Calculated properties

crystal; system; functional; remark; stable charge state at the VBM of GaN [e]; thermodynamically stable charge state at E_F = E_CBM in GaN [e]
near-interface N dangling bond back-bonded to two Si for Si3N4 on polar GaN faces; 2.7 Å into amorphous Si3N4 from interface 1 (Ga face, (0001), of GaN); TASK; "one site in one model; shallow levels aren't counted; the carrier is trapped on other atoms nearby"; 1; -1
an O vacancy with added 2 H near the interface of SiO2 on GaN(1-100); 0.7 Å into the amorphous SiO2 from interface 1; HISS; "one site in one model; shallow levels aren't counted; the passivant doesn't stay bonded at the defect; includes a wider rearrangement of the stack"; 4; 0.00
an N vacancy near the interface of Al2SiO5 on GaN(0001); 6.1 Å into the GaN from interface 2, the N face, (000-1), of GaN against Al2SiO5, at a site bonded to 4 Ga; TASK; "one site in one model; shallow levels aren't counted"; 3; -1
V_N–H pair near the Al2O3/GaN(0001) heterointerface; Ga-face GaN(0001)/Al2O3, interface no. 1, 1.5 Å on the GaN side; TASK; "one site in one model; shallow levels aren't counted; the passivant doesn't stay bonded at the defect; includes a wider rearrangement of the stack; its depth differs with its charge"; 4; -2